Computed values

Crystal & Space group & System & Method & Remark & Formation energy [eV] \\
\hline
β-LiFePO4 & - & neutral antisite P on the Li sublattice, 28-atom supercell, referenced to the pure elements & r2SCAN & - & 7.55 \\
Sn4GeSi7 & No. 8 & neutral vacant Si site (site 2 of 7), 36-atom supercell, referenced to the pure elements & vdW-DF-cx & doubtful: it includes the strain energy of another functional's geometry & 0.98 \\